{"formula": "trigonal Sc₂InGaO₆", "sg": "#164", "case": "under uniaxial strain of -1.5% in the [0001] direction", "xc": "GGA-PBE", "cell length a [Å]": 3.412, "c lattice constant [Å]": 12.40, "theoretical density [g/cm^3]": 4.920, "average distance from each atom to its closest neighbor [Å]": 2.078, "smallest first-neighbour distance of indium [Å]": 2.233, "maximum first-shell bond length around indium [Å]": 2.233}
{"formula": "orthorhombic MnFe₂NiB₂", "sg": "#42", "case": "+3.6% shear deformation between [100] and [010]", "xc": "GGA-PBEsol", "magnetization M [Bohr magnetons per atom]": 0.91}
{"formula": "rhombohedral KLiNb₂O₆", "sg": "#160", "case": "+1.6% (0001) biaxial strain, out-of-plane dimension fixed", "xc": "HSE06@PBE", "calculated min. direct gap [eV]": 3.918}
{"formula": "Ir3Co2Al5", "sg": "C2/m", "xc": "PET-OMat-S (machine-learned potential)", "lowest ω_opt(Γ) (< 0 if imaginary) [cm⁻¹]": 117.4}
{"formula": "rhombohedral LiNbO₃", "sg": "#148", "case": "keeping the LiAsO₃ lattice", "xc": "GGA-PBE", "calculated min. direct gap [eV]": 3.764, "lab value": "unstrained LiNbO3 (R3c): smallest direct gap = 3.8 eV (single crystal, optical absorption)"}
{"formula": "trigonal PbSiP₂", "sg": "#156", "case": "ε_biax = +0.8% in the (0001) plane", "xc": "PBE+D3", "mean atomic volume [Å³/atom]": 26.6}
{"formula": "orthorhombic Mg₂Cd₂SiGeO₈", "sg": "#44", "xc": "GGA-PBE", "conduction-band effective mass [m_0]": 0.28}
{"formula": "delafossite LuAgO₂", "sg": "#166", "case": "under uniaxial strain of +1% in the [11-20] direction", "xc": "PET-OMat-S (machine-learned potential)", "strain-induced change in total energy [meV atom⁻¹]": 0.748, "uniaxial stress σ (positive in tension) [GPa]": 1.556}
{"formula": "rocksalt TiN", "sg": "#225", "case": "+5.4% shear deformation between [110] and [001]", "xc": "GGA-PBE", "lowest ω_opt(Γ) (< 0 if imaginary) [cm⁻¹]": 495.2}
{"formula": "tetragonal Re₂HgGa", "sg": "#123", "xc": "PET-OMat-S (machine-learned potential)", "remark": "without LO-TO splitting", "maximum zone-center phonon frequency (no LO-TO splitting) [cm⁻¹]": 254}
{"formula": "tetragonal LaReZn₂", "sg": "#123", "xc": "WC", "remark": "doubtful", "DOS near EF (about ±0.2 eV) [states/eV per atom]": 0.561}
{"formula": "tetragonal InGa₂N₃", "sg": "#119", "case": "under uniaxial strain of +2% in the [001] direction", "xc": "r²SCAN", "remark": "without LO-TO splitting", "maximum zone-center phonon frequency (no LO-TO splitting) [cm⁻¹]": 662}
{"formula": "trigonal ZrTiVN₃", "sg": "#156", "case": "ε_biax = -2% in the (11-20) plane", "xc": "GGA-PBEsol", "strain along the (11-20) plane normal [%]": 1.633}
{"formula": "Ga2SeS", "sg": "R3m", "case": "+1.12% shear strain between [1-100] and [0001]", "xc": "PBE0@PBE", "calculated E_gap [eV]": 2.51}
{"formula": "monoclinic Mg₂Sn₂S₃Se", "sg": "#8", "xc": "GGA-PBEsol", "hole effective mass (harmonic mean over directions) [m_0]": 0.602}
{"formula": "cubic BaSrHf₂O₆", "sg": "#225", "xc": "PW91", "mean atomic volume [Å³/atom]": 14.5}